Calculated properties

Compound, Case, Theory, Remark, Result
Ru(Me-amd)(CO) adsorbed on Ru(10-11), "Me-amd: N,N'-dimethylacetamidinate", rev-vdW-DF2, "close to its periodic image, so may depend on the cell's size", net Bader charge on the adsorbate -1.08 e; work function change on adsorption (one adsorbate per 0.93 nm²) -1.10 eV; highest harmonic wavenumber of the adsorbate 3070 cm-1
COOH on O-precovered Mo(110) (6.2 O/nm²), 1.12 nm² cell, rev-vdW-DF2, -, net Bader charge on the adsorbate -0.64 e; work function change on adsorption 0.02 eV; highest harmonic wavenumber of the adsorbate 3415 cm-1
CHNH2 on Al-terminated Al3Ta(110), -, rev-vdW-DF2, -, net Bader charge on the adsorbate -1.36 e; work function change on adsorption (one adsorbate per 1.4 nm²) -0.41 eV; highest harmonic wavenumber of the adsorbate 3345 cm-1
Rh(CO) adsorbed on Rh(111), -, rev-vdW-DF2, -, net Bader charge on the adsorbate -0.11 e; work function change on adsorption (one adsorbate per 1.01 nm²) -0.10 eV; highest harmonic wavenumber of the adsorbate 1788 cm-1
C2H4 on Si(100)-(2×1) with each dimer atom capped by a single H, "coverage 0.85 per nm², intact", r2SCAN+rVV10, "at best metastable, as a reacted form is lower in r2SCAN+rVV10", net Bader charge on the adsorbate -0.01 e; vacuum level shift on adsorption -0.06 eV
atomic Cl adsorbed on bare zinc-blende ZnS(110), coverage 0.82 per nm², r2SCAN+rVV10, "the gap nearly closes, so it's sensitive to the cell and method", net Bader charge on the adsorbate -0.54 e; vacuum level shift on adsorption 0.55 eV; magnitude of the adsorbate's Hirshfeld spin moment 0.18 μB
dicobalt hexacarbonyl tert-butylacetylene adsorbed on bare Co(0001), "coverage 0.68 per nm², intact", r2SCAN+rVV10, -, net Bader charge on the adsorbate -2.50 e; work function change on adsorption -0.14 eV; magnitude of the adsorbate's Hirshfeld spin moment 0.55 μB
SiI adsorbed on Si-terminated Mo3Si(110), -, rev-vdW-DF2, -, net Bader charge on the adsorbate -0.21 e; work function change on adsorption (one adsorbate per 1.35 nm²) 0.15 eV; highest harmonic wavenumber of the adsorbate 453 cm-1
CH3CHCH adsorbed on the Al/Sc-terminated Al3Sc(111) surface, -, rev-vdW-DF2, -, net Bader charge on the adsorbate -0.94 e; work function change on adsorption (one adsorbate per 1.16 nm²) -0.37 eV; highest harmonic wavenumber of the adsorbate 3014 cm-1
Ta(CH3O)4 on Si-terminated TaSi2(10-12), -, rev-vdW-DF2, -, net Bader charge on the adsorbate -0.22 e; work function change on adsorption (one adsorbate per 1.53 nm²) -1.07 eV; highest harmonic wavenumber of the adsorbate 3024 cm-1
PhSH adsorbed on α-cristobalite SiO2(101) with 4.9 single silanols per nm², "coverage 0.61 per nm², intact", r2SCAN+rVV10, -, net Bader charge on the adsorbate 0.06 e; vacuum level shift on adsorption -0.13 eV
PF2O on Ir(111), -, rev-vdW-DF2, -, net Bader charge on the adsorbate -0.23 e; work function change on adsorption (one adsorbate per 1.03 nm²) 0.21 eV; highest harmonic wavenumber of the adsorbate 971 cm-1